DFT results

We ran r²SCAN+rVV10 on layered hexagonal (held flat) BeO with Mg on 16.7% of the cation sites (stress-free, one quasi-random Be40Mg8O48 cell) and found that its effective coordination number of Be is 3.0, its mean bond length of Be is 1.581 Å, its effective coordination number of Mg is 4.0, its mean bond length of Mg is 1.913 Å, its effective coordination number of O is 2.7 and its mean bond length of O is 1.592 Å.
When Pca2₁ HfO2 with 3.12% Be on cation sites, compensated by vacancies on 1.56% of O sites ((111) epitaxial film, -2% biaxial strain, alloy modeled by one Hf31BeO63 SQS) is calculated with r²SCAN+rVV10, the effective coordination number of Be is 3.0, the mean bond length of Be is 1.565 Å, the effective coordination number of Hf is 6.7, the mean bond length of Hf is 2.112 Å, the effective coordination number of O is 3.3 and the mean bond length of O is 2.087 Å.